Calculated properties

a Cs2RbFeF6(110) slab (Fm-3m, No. 225) (13.0 Å thin film) was studied in EV93, where its largest single-site spin moment (m_max) equals 4.196 μB.
a MgMn2F6(0001) slab (R-3, No. 148) (10.1 Å thin film) was studied in DFT (r2SCAN), where its largest single-site spin moment (m_max) equals 4.437 μB.
Within r²SCAN+D3(BJ)-ATM, the (11-20) surface of RbRuF6 (R-3m) (11.7 Å film) is found to have a largest single-site spin moment (m_max) of 1.823 μB.
Within DFT (r2SCAN), a neutral O vacancy in BaOsBiO6 (P312) (27-atom cell) (remark: doubtful) is found to have a largest single-site spin moment (m_max) of 1.364 μB.
Within MGGAC, VSn2S5Se (Cm) is found to have a largest single-site spin moment (m_max) of 1.266 μB.
Within DFT (r2SCAN), a CrBr2(001) slab (P4_2/mnm, No. 136) (9.4 Å thin film) is found to have a largest single-site spin moment (m_max) of 3.832 μB.
Within HSEsol, ZnCuSn2O6 (R3) is found to have a largest single-site spin moment (m_max) of 0.671 μB.
Within DFT (r2SCAN), RhPd12Ag3 (P4/mmm) is found to have a largest single-site spin moment (m_max) of 1.359 μB.
H substituting for O in scheelite-type SrMoO4 (I41/a) (12.5% H) was studied in optB86b-vdW (remark: doubtful: differences from other cells or methods may come from unequal k-meshes, smearings or other settings), where its largest single-site spin moment (m_max) equals 0.681 μB.
Within MS0, a zirconium substitutional on bismuth (site 3 of 3) in Bi3InTe6 (Cm, No. 8) (1 of 9 replaced) is found to have a largest single-site spin moment (m_max) of 0.066 μB.
A bromine substitutional on oxygen in zircon-type YVO4 (1 of 24 replaced) was studied in DFT (PBEsol) (remark: doubtful), where its largest single-site spin moment (m_max) equals 0.580 μB.
Within r²SCAN+rVV10, Na2ScCrSe4 (P2/m, No. 10) is found to have a largest single-site spin moment (m_max) of 3.088 μB.